Simulation summary

formula, symmetry, case, functional, remark, result
Hf2MnFeIr2Al2, P-4m2, -, GGA-PBEsol, -, elastic stiffness constant C44 112.1 GPa; Poisson's ratio from the Hill-averaged bulk and shear moduli 0.297; longitudinal sound speed in the polycrystalline material 5.136 km s⁻¹; polycrystalline shear wave velocity 2.761 km s⁻¹; Debye temperature from elastic constants 376.9 K
LaAgSb, P63/mmc, -, HSE, -, elastic stiffness constant C44 46.42 GPa; Poisson's ratio from the Hill-averaged bulk and shear moduli 0.251; longitudinal sound speed in the polycrystalline material 3.904 km s⁻¹; polycrystalline shear wave velocity 2.250 km s⁻¹; Debye temperature from elastic constants 247.6 K
Co2Cu4Al, R3m, -, EAM (force field), -, elastic stiffness constant C44 29.28 GPa; Poisson's ratio from the Hill-averaged bulk and shear moduli 0.343; longitudinal sound speed in the polycrystalline material 4.466 km s⁻¹; polycrystalline shear wave velocity 2.182 km s⁻¹; Debye temperature from elastic constants 316.8 K
Zr4Si2CN, P-3m1, on the lattice of Ti4Si2CN, MACE-MPA-0 (machine-learned potential), -, elastic stiffness constant C44 209.3 GPa; Poisson's ratio from the Hill-averaged bulk and shear moduli 0.380; longitudinal sound speed in the polycrystalline material 8.637 km s⁻¹; polycrystalline shear wave velocity 3.804 km s⁻¹; Debye temperature from elastic constants 548.5 K
Zr4CrFe3, P4/mmm, -, PET-OMat-S (machine-learned potential), -, elastic stiffness constant C44 45.46 GPa; Poisson's ratio from the Hill-averaged bulk and shear moduli 0.315; longitudinal sound speed in the polycrystalline material 5.402 km s⁻¹; polycrystalline shear wave velocity 2.807 km s⁻¹; Debye temperature from elastic constants 369.2 K
Ti3In, P4/mmm, -, HSE, doubtful: the cell is unstable against strain in DFT, elastic stiffness constant C44 114.2 GPa; Poisson's ratio from the Hill-averaged bulk and shear moduli 0.293; longitudinal sound speed in the polycrystalline material 5.736 km s⁻¹; polycrystalline shear wave velocity 3.102 km s⁻¹; Debye temperature from elastic constants 393.1 K
MoZrSnSe6, P312, -, rev-vdW-DF2, -, elastic stiffness constant C44 17.53 GPa; Poisson's ratio from the Hill-averaged bulk and shear moduli 0.274
TiRhCoZn, F-43m, -, GGA-PBEsol, -, elastic stiffness constant C44 107.4 GPa; Poisson's ratio from the Hill-averaged bulk and shear moduli 0.313; longitudinal sound speed in the polycrystalline material 6.039 km s⁻¹; polycrystalline shear wave velocity 3.150 km s⁻¹; Debye temperature from elastic constants 449.4 K
MgBeMn2Te4, R3m, -, MACE-MPA-0 (machine-learned potential), not the ground state, elastic stiffness constant C44 12.12 GPa; Poisson's ratio from the Hill-averaged bulk and shear moduli 0.335; longitudinal sound speed in the polycrystalline material 3.657 km s⁻¹; polycrystalline shear wave velocity 1.823 km s⁻¹; Debye temperature from elastic constants 194.3 K
Ir7Mn2, P-31m, -, PET-OMat-S (machine-learned potential), not the ground state, elastic stiffness constant C44 150.3 GPa; Poisson's ratio from the Hill-averaged bulk and shear moduli 0.205; longitudinal sound speed in the polycrystalline material 4.894 km s⁻¹; polycrystalline shear wave velocity 2.981 km s⁻¹; Debye temperature from elastic constants 405.6 K
Ca3Mg2Au2P4, P-3m1, -, GGA-PBEsol, -, elastic stiffness constant C44 37.54 GPa; Poisson's ratio from the Hill-averaged bulk and shear moduli 0.254; longitudinal sound speed in the polycrystalline material 5.039 km s⁻¹; polycrystalline shear wave velocity 2.896 km s⁻¹; Debye temperature from elastic constants 348.8 K
TiV2NiSi2, R-3m, -, PET-OMat-S (machine-learned potential), -, elastic stiffness constant C44 92.69 GPa; Poisson's ratio from the Hill-averaged bulk and shear moduli 0.384
NaCuGa2Te4, I-42m, -, PET-OMat-S (machine-learned potential), -, elastic stiffness constant C44 10.67 GPa; Poisson's ratio from the Hill-averaged bulk and shear moduli 0.349; longitudinal sound speed in the polycrystalline material 3.199 km s⁻¹; polycrystalline shear wave velocity 1.540 km s⁻¹; Debye temperature from elastic constants 163.1 K
CsErO2, R-3m, -, MACE-MPA-0 (machine-learned potential), -, elastic stiffness constant C44 28.98 GPa; Poisson's ratio from the Hill-averaged bulk and shear moduli 0.258; longitudinal sound speed in the polycrystalline material 4.362 km s⁻¹; polycrystalline shear wave velocity 2.491 km s⁻¹; Debye temperature from elastic constants 311.6 K
Ag3Pd3Sn2, R3m, -, PET-MAD-S 1.6 (machine-learned potential), -, elastic stiffness constant C44 20.80 GPa; Poisson's ratio from the Hill-averaged bulk and shear moduli 0.413; longitudinal sound speed in the polycrystalline material 3.652 km s⁻¹; polycrystalline shear wave velocity 1.407 km s⁻¹; Debye temperature from elastic constants 183.7 K
Pd2PtNi3, R-3m, -, EAM (force field), -, elastic stiffness constant C44 41.90 GPa; Poisson's ratio from the Hill-averaged bulk and shear moduli 0.377; longitudinal sound speed in the polycrystalline material 4.473 km s⁻¹; polycrystalline shear wave velocity 1.985 km s⁻¹; Debye temperature from elastic constants 285.2 K
CsAgBr2Cl, I4/mmm, -, GGA-PBEsol, -, elastic stiffness constant C44 11.72 GPa; Poisson's ratio from the Hill-averaged bulk and shear moduli 0.328; longitudinal sound speed in the polycrystalline material 3.130 km s⁻¹; polycrystalline shear wave velocity 1.584 km s⁻¹; Debye temperature from elastic constants 172.0 K
Co2NiAl5, R-3m, -, MACE-MPA-0 (machine-learned potential), -, elastic stiffness constant C44 40.85 GPa; Poisson's ratio from the Hill-averaged bulk and shear moduli 0.331; longitudinal sound speed in the polycrystalline material 6.377 km s⁻¹; polycrystalline shear wave velocity 3.205 km s⁻¹; Debye temperature from elastic constants 444.6 K
Na6PNbS8, P-4m2, -, SevenNet-l3i5 (machine-learned potential), -, elastic stiffness constant C44 0.82 GPa; Poisson's ratio from the Hill-averaged bulk and shear moduli 0.345
CdHfPd2, Fm-3m, -, r²SCAN, -, elastic stiffness constant C44 68.85 GPa; Poisson's ratio from the Hill-averaged bulk and shear moduli 0.380; longitudinal sound speed in the polycrystalline material 4.148 km s⁻¹; polycrystalline shear wave velocity 1.828 km s⁻¹; Debye temperature from elastic constants 237.6 K
InGa4P3Bi2, R3m, -, MACE-MPA-0 (machine-learned potential), -, elastic stiffness constant C44 18.55 GPa; Poisson's ratio from the Hill-averaged bulk and shear moduli 0.337; longitudinal sound speed in the polycrystalline material 3.773 km s⁻¹; polycrystalline shear wave velocity 1.873 km s⁻¹; Debye temperature from elastic constants 209.9 K
Ba4AsTe2Br, I4/mmm, -, PET-OMAD-S+D3(BJ) (machine-learned potential), -, elastic stiffness constant C44 10.44 GPa; Poisson's ratio from the Hill-averaged bulk and shear moduli 0.265; longitudinal sound speed in the polycrystalline material 3.287 km s⁻¹; polycrystalline shear wave velocity 1.858 km s⁻¹; Debye temperature from elastic constants 182.8 K
Ba4SbTe2I, I4/mmm, -, PET-MAD-S 1.6 (machine-learned potential), -, elastic stiffness constant C44 10.82 GPa; Poisson's ratio from the Hill-averaged bulk and shear moduli 0.247; longitudinal sound speed in the polycrystalline material 3.135 km s⁻¹; polycrystalline shear wave velocity 1.818 km s⁻¹; Debye temperature from elastic constants 169.6 K
FeCo4Pt, F-43m, -, GGA-PBEsol, -, elastic stiffness constant C44 90.61 GPa; highest spin moment of any atom 2.866 Bohr magnetons; Poisson's ratio from the Hill-averaged bulk and shear moduli 0.338; longitudinal sound speed in the polycrystalline material 5.414 km s⁻¹; polycrystalline shear wave velocity 2.677 km s⁻¹; Debye temperature from elastic constants 394.8 K
Fe4CoAl2, R-3m, -, MACE-MPA-0 (machine-learned potential), -, elastic stiffness constant C44 76.51 GPa; Poisson's ratio from the Hill-averaged bulk and shear moduli 0.263; longitudinal sound speed in the polycrystalline material 6.291 km s⁻¹; polycrystalline shear wave velocity 3.568 km s⁻¹; Debye temperature from elastic constants 517.0 K
Y5Sc3Sb8, R-3m, -, MACE-MPA-0 (machine-learned potential), -, elastic stiffness constant C44 49.61 GPa; Poisson's ratio from the Hill-averaged bulk and shear moduli 0.245; longitudinal sound speed in the polycrystalline material 4.408 km s⁻¹; polycrystalline shear wave velocity 2.562 km s⁻¹; Debye temperature from elastic constants 277.7 K
Zr2TaSb, P4/mmm, -, PET-OMat-S (machine-learned potential), -, elastic stiffness constant C44 50.63 GPa; Poisson's ratio from the Hill-averaged bulk and shear moduli 0.317; longitudinal sound speed in the polycrystalline material 4.469 km s⁻¹; polycrystalline shear wave velocity 2.312 km s⁻¹; Debye temperature from elastic constants 278.6 K
Zr8C4O, P-4m2, -, SevenNet-0 (machine-learned potential), -, elastic stiffness constant C44 45.37 GPa; Poisson's ratio from the Hill-averaged bulk and shear moduli 0.323; longitudinal sound speed in the polycrystalline material 6.014 km s⁻¹; polycrystalline shear wave velocity 3.077 km s⁻¹; Debye temperature from elastic constants 406.7 K
Mg5RhZn, P4/mmm, -, PET-OMAD-S (machine-learned potential), -, elastic stiffness constant C44 33.93 GPa; Poisson's ratio from the Hill-averaged bulk and shear moduli 0.283; longitudinal sound speed in the polycrystalline material 4.966 km s⁻¹; polycrystalline shear wave velocity 2.731 km s⁻¹; Debye temperature from elastic constants 337.3 K
Co2RhAl4, R-3m, -, PET-OMat-S (machine-learned potential), -, elastic stiffness constant C44 71.99 GPa; Poisson's ratio from the Hill-averaged bulk and shear moduli 0.267; longitudinal sound speed in the polycrystalline material 6.585 km s⁻¹; polycrystalline shear wave velocity 3.713 km s⁻¹; Debye temperature from elastic constants 514.7 K
SrHfSb, I4/mmm, -, SevenNet-l3i5 (machine-learned potential), -, elastic stiffness constant C44 21.03 GPa; Poisson's ratio from the Hill-averaged bulk and shear moduli 0.283; longitudinal sound speed in the polycrystalline material 3.196 km s⁻¹; polycrystalline shear wave velocity 1.758 km s⁻¹; Debye temperature from elastic constants 189.3 K
Ca2Cr2O5, P4/mmm, -, MACE-MPA-0 (machine-learned potential), not the ground state, elastic stiffness constant C44 36.05 GPa; Poisson's ratio from the Hill-averaged bulk and shear moduli 0.334; longitudinal sound speed in the polycrystalline material 7.043 km s⁻¹; polycrystalline shear wave velocity 3.519 km s⁻¹; Debye temperature from elastic constants 507.6 K